Simulation summary

CaF2 (110)/ZnSe (110) by r2SCAN+rVV10 -> interfacial work of separation 0.720 J m⁻², shortest interatomic distance across the interface 2.05 angstrom, interfacial dipole energy -1.99 eV
P21/m MoTe2(001) on Pm-3m ScAl3(100) by r2SCAN+rVV10 -> interfacial work of separation 0.797 J m⁻², shortest interatomic distance across the interface 2.80 angstrom, contact potential difference Φ(MoTe2) − Φ(ScAl3) 0.807 eV